According to r²SCAN+rVV10, Ge-doped monoclinic Hf0.75Zr0.25O2 (P21/c) with 6.25% of cation sites substituted (stress-free, Hf23Zr7Ge2O64 SQS supercell, one configuration) has a monoclinic cell angle of 98.8 degrees and a cell volume per cation of 34.31 Å3.